{"compound": "CaPbF₆ (calcium hexafluoroplumbate)", "space_group": "R3̄, rhombohedral", "method": "DD-r2SCANH", "computed VBM–CBM gap [eV]": 9.29}
{"compound": "SrBi2Se6", "space_group": "P-31m", "method": "HSE06", "computed VBM–CBM gap [eV]": 0.00}
{"compound": "ZrAl2", "space_group": "P6/mmm", "system": "-1.5% uniaxial strain along [1-100]", "method": "HSEsol", "computed VBM–CBM gap [eV]": 0.00, "lab value": "unstrained ZrAl2 (P63/mmc): band gap = 0 eV (a metal, no gap)"}
{"compound": "Ni2C", "space_group": "P-62m", "method": "HSE06", "computed VBM–CBM gap [eV]": 0.00}